Compound  Symmetry  Case  Method  Remark  Result
wurtzite AlN with Zn on 8.33% of the cation sites and Sn on 8.33% of the cation sites  -  stress-free, one quasi-random Al40Zn4Sn4N48 cell  GGA-PBEsol  -  open-circuit longitudinal sound velocity along the c axis 9.49 km/s
amorphous In$_{2}$O$_{3}$ with an amorphous HfO$_{2}$ overlayer  -  Hf atom (bonded to 5 O at 1.90 to 2.14 Å; 5.7 Å into the amorphous HfO2 from the interface) in a stack  r2SCAN ΔSCF on HSE06 geometries  atoms' shifts narrowly missed their lab check; one small model of the interface; the frozen core made Hf's shifts 21% too large in test molecules  hafnium 4f binding energy minus its average over the interior of the amorphous HfO$_{2}$ layer -0.26 eV
cubic InP  F$\bar{4}$3m, #216  Mn$_{\mathrm{In}}$ defect, charge -1, 5 unpaired electrons, no free-carrier scattering, 1e20 defects/cm³  HSE06 (partly with r2SCAN force constants) + T-matrix and Boltzmann transport  the same calculation in r2SCAN missed its lab check on dopants that give free carriers; the defect's scattering is probably a little low; leaves out scattering by the defect's spin or reorientation; the change in the bonds probably reaches beyond the atoms calculated  phonon thermal conductivity degradation (T = 300 K) 44 %; increase in inverse thermal conductivity at 300 K 11 m K/kW
adsorbate-free Ru(0001)  -  surface Ru atom (bonded to 9 Ru, and to Ti of the adsorbate; level with the adsorbate-free surface's top heavy atom; one of 2 alike) beside the adsorbed product of the step TiCl2* → TiCl* + Cl* (earlier: TiCl4 dissociates at its bond to Cl, then the fragment gives Cl to the face), coverage 0.99 per nm²  r2SCAN on r2SCAN+rVV10 geometries  the product may have lower forms  ground-state partial charge on Ru from Bader analysis -0.29 e; Bader atomic charge q(Ru) in the core-hole final state, hole charge counted -0.54 e; CLS_max − CLS_min for Ru 3d5/2 over like atoms (initial state) 0.11 eV
AlH(CH3) adsorbed on Al-terminated θ-CuAl2(001) precovered with 15.7 Al per nm²  -  1.46 nm² cell  rev-vdW-DF2  -  q$_{ads}$ (Bader) -0.16 e; adsorption-induced work function shift Δφ 0.00 eV; highest adsorbate normal-mode frequency (harmonic approximation) 3013 cm^-1
cubic ScAu  Pm$\bar{3}$m, #221  r2SCAN structure  PBEsol + Boltzmann transport with a constant relaxation time  the same calculation in r2SCAN missed its lab check on Hall coefficients for a constant mean free path; the lattice has imaginary phonons at 295 K in one or more functionals  ordinary Hall effect (OHE) coefficient at 295 K (weak field, negative for electrons) 0.390 ×10⁻¹⁰ m³/C
Mo(PF$_{3}$)$_{4}$ adsorbed on the Si-terminated (112) surface of tetragonal MoSi$_{2}$  -  -  r2SCAN+rVV10//rev-vdW-DF2  the same calculation in rev-vdW-DF2 missed its lab check; the surface itself rearranges  reaction energy to form it from solid molybdenum and gaseous HF, PH$_{3}$ and H$_{2}$ -9.73 eV
monoclinic InGaZnO$_{4}$  P2/m, #10  Au$_{\mathrm{Ga}}$ defect, Ga and Zn ordered in rows, charge +1, spin 1/2, about Cs symmetry, nucleus: In with 6 O at 2.13 to 2.23 Å, 4.85 Å from the atom with the most spin, mean of 2 alike  HSE  the isotropic part lacks core polarization  A$_{iso}$(¹¹⁵In) -4.64 MHz; axial hyperfine parameter b for indium-115 (with A∥ = a + 2b) 0.28 MHz
amorphous-phase Ga$_{2}$O$_{3}$  -  O atom (neighbours Ga at 1.83 Å (which has 4 O), Ga at 1.87 Å (5 O), Ga at 2.19 Å (5 O)), defect-free, quenched sample 3, 1 eV broadening, energy scale calibrated to ZnO's measured peak  r2SCAN with a full core hole  not checked against measurements; a learned potential made the glass  O K-edge σ$_{abs}$ at peak 1 of 6 1.04 Mb; absolute height of the 2nd of 6 peaks in the oxygen K-edge absorption spectrum 0.71 Mb; O K-edge XANES intensity at the top of peak 3 of 6 (as a cross section) 0.65 Mb; O K-edge XAS peak cross-section (peak 4 of 6) 0.50 Mb; O K-edge XAS peak cross-section (peak 5 of 6) 0.45 Mb; O K-edge XAS peak cross-section (peak 6 of 6) 0.47 Mb
an isolated pair of neutral Sb and I atoms  -  lowest electronic state found, relative to the separate atoms  scalar-relativistic ωB97M-V  not checked against measurements  interatomic potential at 0.8 Å 780.0 eV; interatomic potential at 0.9 Å 497.6 eV; interatomic potential at 1 Å 318.1 eV; interatomic potential at 1.1 Å 207.0 eV; interatomic potential at 1.2 Å 137.8 eV; interatomic potential at 1.3 Å 93.49 eV
Si dangling bond (backed by three N) near the interface of SiO2 on Si3N4 (model 2)  -  2.4 Å into the amorphous Si3N4 from interface 2  HSE  one site in one model; this method missed its lab check  ε(0/-1) − E$_{VBM}$, a-SiO$_{2}$ 5.17 eV; (0/-1) charge transition level below the CBM of amorphous SiO$_{2}$ 2.30 eV
isolated Ga atom dissolved in sp²-bonded a-BN  -  mean over cells' lowest sites  PBEsol on r2SCAN geometries  not checked against measurements; the glass is a bond-switching model; this method may prefer other sites; charge or spin leaves the guest in some cells; an electronic state is unsure; a charge between them is left out, as it didn't stay on the guest; inside a band  transition level (3+/+) above E$_{v}$ -0.81 eV